Simulation summary

Q: What does LAK on r2SCAN geometries give for an O atom (bonded to 3 Ga and 1 Zn; 3.40 Å from the defect) at an O vacancy (charge +2; the missing O was bonded to 2 Ga and 2 Zn; nearest metals Ga at 2.2 Å, Zn at 2.4 Å, Ga at 2.4 Å, Zn at 2.7 Å and Zn at 2.8 Å) in gallium zinc oxide (amorphous, 2 Ga per 1 Zn) (remark: such values missed their lab check; a learned potential made the glass)?
A: The nuclear quadrupole coupling constant C_Q of ¹⁷O is 1.54 MHz.

Q: What does ωB97M-V//ωB97X-D3(BJ) give for the gas-phase dissociative ionization e⁻ + As(SMe)3 → As(SMe)2 + SMe⁺ (rearranged) + 2 e⁻ (remark: not checked against measurements)?
A: The thermochemical threshold at 0 K is 10.29 eV.

Q: What does PBEsol + Boltzmann transport give for CoSi2Y (space group Cmcm) (remark: the same calculation in r2SCAN missed its lab check)?
A: The ρph along the a axis at 673 K is 50.0 μΩ-cm, the phonon-limited electrical resistivity along b at 673 K is 172 μΩ-cm, the ρph along the c axis at 673 K is 38.4 μΩ-cm and the average electrical resistivity over crystal directions at 673 K, phonon scattering only is 57.9 μΩ-cm.

Task: estimate the HSE06 result for the complex formed by Ga incorporated on the Al sublattice and C incorporated on the O sublattice in alpha-alumina (space group R-3c) (charge +1, spin 1/2, about C1 symmetry, nucleus: Ga with 5 O at 1.89 to 2.11 Å and 1 C at 2.01 Å, part of the defect, 2.01 Å from the atom with the most spin) (remark: this charge is never the stable one).
Answer: ⁶⁹Ga quadrupole coupling constant -27.9 MHz, electric field gradient asymmetry parameter 0.84, integrated spin magnetization in the atom's Voronoi volume 0.029 electrons, site-projected net spin of s character (PAW sphere) 0.008 electrons, p contribution to the site's PAW-sphere spin magnetisation 0.016 electrons and Nd↑ − Nd↓ in the atom's PAW sphere 0.010 electrons